DFT results

CsAgCu2I4 in I222 by r²SCAN+rVV10 → effective mass of electrons 0.42 mₑ
tetragonal MgPtIn<sub>4</sub> intermetallic in I4/mcm, #140 by DFT (r2SCAN) → Pt 5d contribution to N(E<sub>F</sub>) in states per eV per Pt atom 0.17, In 5s contribution to N(E<sub>F</sub>) in states per eV per In atom 0.10, In 5p contribution to N(E<sub>F</sub>) in states per eV per In atom 0.36
hexagonal titanium platinum selenide Ti<sub>6</sub>PtSe<sub>2</sub> in P-62m, #189 by DFT (r2SCAN) → electron occupation of the 3d subshell per titanium atom 3.0, occupied Ti 3d band center relative to the Fermi level -1.77 eV, electron occupation of the 5d subshell per platinum atom 8.7, occupied Pt 5d band center relative to the Fermi level -4.77 eV, electron occupation of the 4p subshell per selenium atom 4.5, occupied Se 4p band center relative to the Fermi level -5.91 eV
LiPbVO5 in C2/c by DFT (r2SCAN) → volume 14.1 Å³/atom
Rb3BrCl2 in Immm by r²SCAN+rVV10 → volume 36.8 Å³/atom
tetragonal cesium iron bromide Cs<sub>3</sub>FeBr<sub>5</sub> in I4/mcm, #140 by r²SCAN+U+rVV10 → magnetization M 0.44 Bohr magnetons per atom
hexagonal Cu<sub>2</sub>HfGa intermetallic in P6<sub>3</sub>/mmc, #194 by DFT (r2SCAN) → mean Cu Bader volume 14.6 Å^3, mean Hf Bader volume 14.1 Å^3, mean Ga Bader volume 16.0 Å^3
LiGdAuIn in F-43m by DFT (r2SCAN) → energy above hull (E<sub>hull</sub>) 0.0 meV per atom, energy of cohesion 3.54 eV atom⁻¹, theoretical density 9.74 g/cm^3, formation energy with SOC -0.706 eV atom⁻¹
orthorhombic Rh<sub>5</sub>Ga<sub>2</sub>Al intermetallic in Pbam, #55 by DFT (r2SCAN) → DOS at the Fermi level 0.57 per eV per atom
La6As2TeSe3 in C2/m by r²SCAN+rVV10 → C<sub>46</sub> -11.9 GPa
Sr5Bi2Te2S6 in P-3m1 by r²SCAN+rVV10 → volume 28.9 Å³/atom
orthorhombic erbium molybdenum carbide ErMoC<sub>2</sub> in Pnma, #62 by DFT (r2SCAN) → volume-normalized absorption cross section of a small nanosphere in water (400–700 nm) 14 μm²/μm³, volume-normalized absorption cross section of a small nanosphere in water (700–1350 nm) 5.8 μm²/μm³
trigonal Y<sub>2</sub>Ga<sub>6</sub>Al intermetallic in P-3m1, #164 by DFT (r2SCAN) → Re(ε) at 633 nm -4.2, dielectric loss factor ε″ at 633 nm wavelength 29
monoclinic manganese zirconium oxide Mn<sub>2</sub>ZrO<sub>6</sub> in C2/m, #12 by r²SCAN+U → electron DOS effective mass 1.7 mₑ, CB effective density of states at 300 K 5.5e+19 cm^-3, energy distance to the next-lowest conduction band with the same spin orientation 0.30 eV, effective mass of a hole (m*<sub>h</sub>) 6.0 mₑ, hole density-of-states effective mass 12 mₑ, valence band effective density of states N<sub>v</sub> at 300 K 1.1e+21 cm^-3
rhombohedral potassium lithium cerium sulfide K<sub>3</sub>LiCe<sub>3</sub>S<sub>8</sub> in R-3m, #166 by r²SCAN+rVV10 → ΔH<sub>f</sub> -1.81 eV atom⁻¹
triclinic Ba<sub>3</sub>Mo<sub>2</sub>O<sub>2</sub>(PO<sub>4</sub>)<sub>4</sub> in P-1, #2 by r²SCAN+U → C<sub>11</sub> 96.7 GPa, C<sub>12</sub> 23.5 GPa, C<sub>13</sub> 28.7 GPa, C<sub>22</sub> 89.7 GPa, C<sub>23</sub> 42.9 GPa, C<sub>33</sub> 79.6 GPa
orthorhombic Zr<sub>3</sub>PdPt<sub>2</sub>Ga<sub>2</sub>Al in Amm2, #38 by DFT (r2SCAN) → CIELAB lightness L* 80, redness (a*) -2, CIELAB yellow-blue coordinate b* 6, CIELAB chroma C* 6
Bi8AuAsCl9 in P21/c by r²SCAN+rVV10 → ΔH<sub>f</sub> -0.79 eV atom⁻¹
CeAgCl6 in C2/m by hybrid DFT (HSE06) → calculated E<sub>g</sub> (direct) 1.59 eV
monoclinic barium gallium germanide Ba<sub>2</sub>GaGe in P2<sub>1</sub>/m, #11 by DFT (r2SCAN) → shear modulus μ 18.7 GPa, Young's modulus (Y) 46.2 GPa, transverse contraction ratio 0.23, theoretical density 5.04 g/cm^3, bulk modulus B 28.0 GPa, elastic anisotropy (universal index) 0.69
rhombohedral potassium magnesium indium chloride K<sub>3</sub>MgIn<sub>3</sub>Cl<sub>8</sub> in R-3m, #166 by r²SCAN+rVV10 shifted to the HSE06 gap → direct optical absorption onset E<sub>onset</sub> at 1 μm⁻¹ 4.20 eV, calculated onset–gap separation (E<sub>onset</sub> − E<sub>gap</sub>) 0.17 eV, direct optical absorption onset E<sub>onset</sub> at 10 μm⁻¹ 4.31 eV, direct absorption coefficient at 589 nm 0.00 per μm, ideal solar cell efficiency for a 0.5 μm thick absorber with direct absorption only 0.0 %
orthorhombic thallium silver copper sulfide Tl<sub>2</sub>AgCuS<sub>2</sub> in Ibam, #72 by r²SCAN+rVV10 → m<sub>e</sub>* along a 0.16 mₑ, electron effective mass along [001] 0.21 mₑ, effective mass of electrons along the crystallographic b axis 0.35 mₑ
tetragonal rhodium copper silicide RhCuSi in P4/nmm, #129 by DFT (r2SCAN) → mean Bader effective charge Q<sub>B</sub> of Rh -0.57 e, mean Bader effective charge Q<sub>B</sub> of Cu -0.02 e, mean Bader effective charge Q<sub>B</sub> of Si 0.59 e
PbHCl3 in P-1 by r²SCAN shifted to the HSE06 gap with spin–orbit coupling → direct optical absorption onset E<sub>onset</sub> at 1 μm⁻¹ 4.10 eV, calculated onset–gap separation (E<sub>onset</sub> − E<sub>gap</sub>) 0.06 eV, direct optical absorption onset E<sub>onset</sub> at 10 μm⁻¹ 4.44 eV, direct absorption coefficient at 589 nm 0.00 per μm, ideal solar cell efficiency for a 0.5 μm thick absorber with direct absorption only 0.0 %